CsFeF6 (space group R-3m, No. 166)
functional: HISS
elastic stiffness constant C33: 26.10 GPa
elastic stiffness constant C44: 3.22 GPa
largest on-site spin moment: 2.669 Bohr magnetons
Poisson's ratio (Voigt–Reuss–Hill average): 0.313
longitudinal sound velocity v_l (polycrystalline): 2.344 km/s
polycrystalline transverse sound velocity: 1.222 km/s

Ga2B2N2SbAs (space group Cm, No. 8)
functional: DFT-r2SCAN
average DOS within approximately ±0.4 eV of the Fermi level: 0.068 states/eV per atom
maximum phonon frequency at Γ (simulation cell): 834.9 cm-1
mixing energy relative to GaBNSb and GaBNAs in the P3m1 structure: 22.77 meV per atom

Rb3AgMg4Sb4 (space group I4mm, No. 107)
functional: HISS
effective mass of electrons: 0.37 m_0

MgSc2B6 (space group P6/mmm, No. 191)
functional: DFT-r2SCAN
lattice parameter along the a axis: 5.405 Å
c-axis length: 3.518 Å
density: 3.341 g cm⁻³
average nearest-neighbour interatomic distance: 2.029 Å

SrMo2SiGeC (space group P4mm)
functional: BEEF-vdW
average DOS within approximately ±0.4 eV of the Fermi level: 0.492 states/eV per atom
mixing energy relative to SrMo2Si2C and SrMo2Ge2C in the P4/mmm structure: -3.265 meV per atom

MgHgZnSe3 (space group P3m1, No. 156)
functional: AM05
atomic volume: 26.0 Å3/atom

Cs2RbInF6 (space group R-3, No. 148)
functional: DFT-r2SCAN
effective mass of electrons: 0.51 m_0

Mg5Co (space group P4/mmm, No. 123)
functional: DFT-HSE06
atomic volume: 19.2 Å3/atom

KCd2AlS4 (space group I-42m, No. 121)
functional: DFT-PBEsol
static dielectric constant ε_0: 9.8

RbVOCl4 (space group C2, No. 5)
functional: DFT-r2SCAN
static dielectric constant ε_0: 6.2

ZrGeO4 (space group Cmmm), -1.5% biaxial strain in the (010) plane
functional: revM11
calculated electronic band gap: 9.10 eV

titanium nitride (space group Cmcm, No. 63), on the lattice of MoN
functional: DFT-r2SCAN
electron-phonon coupling strength λ: 0.683
electron MFP at 300 K: 2.639 nm

1T-SiTe2 (space group P-3m1), on the lattice of AsTe2
functional: DFT-r2SCAN
average DOS within approximately ±0.2 eV of the Fermi level: 0.574 states/eV per atom
direction-averaged Drude plasma frequency: 5.869 eV
ω_p (basal plane): 5.474 eV
c-axis Drude plasma frequency: 6.588 eV
direction-averaged ρλ: 11.65 10⁻¹⁶ Ω m²
bulk resistivity × MFP, basal plane: 13.21 10⁻¹⁶ Ω m²

W8Hg (space group I4/mmm, No. 139), +3.6% uniaxial strain along [001]
functional: CHGNet 0.3.0 (machine-learned potential)
atomic volume: 16.6 Å3/atom

YRhS (space group F-43m, No. 216)
functional: SevenNet-0 (machine-learned potential)
lowest zone-center optical phonon frequency (negative if imaginary): -58.20 cm-1

MoFe2ScN (space group P4/mmm, No. 123)
functional: DFT-PBEsol
average DOS within approximately ±0.4 eV of the Fermi level: 0.927 states/eV per atom
largest on-site spin moment: 1.429 Bohr magnetons

KCdSb (space group P63/mmc)
functional: PET-OMAD-S+D3(BJ) (machine-learned potential)
polycrystalline shear modulus in the Voigt-Reuss-Hill approximation: 15.93 GPa
aggregate Young's modulus Y (VRH): 39.01 GPa
elastic stiffness constant C11: 87.06 GPa
elastic stiffness constant C12: 31.25 GPa
elastic stiffness constant C13: 14.53 GPa
elastic stiffness constant C33: 13.05 GPa

Al4NP3 (space group P3m1, No. 156)
functional: MACE-MPA-0 (machine-learned potential)
B_0: 102 GPa

Ba2Sb2S5 (space group P21/c, No. 14)
functional: DFT-PBEsol
polycrystalline transverse sound velocity: 1.892 km/s
θ_D from elastic constants: 207.8 K

MgYGaGe2 (space group P3m1, No. 156)
functional: DFT (LDA)
formation energy per atom: -0.47 eV/atom

Cd2HgZnTe4 (space group Cm, No. 8)
functional: Stillinger-Weber (force field)
B_0: 45 GPa

MgTiIrAl (space group F-43m, No. 216)
functional: DFT-HSE06
calculated electronic band gap: 1.65 eV

B3P2N (space group P3m1, No. 156)
functional: HISS
effective mass of electrons: 0.48 m_0

MgHgS2 (space group Pmc21, No. 26)
functional: DFT-r2SCAN
remark: without LO-TO splitting
highest Γ-point phonon frequency: 349 cm-1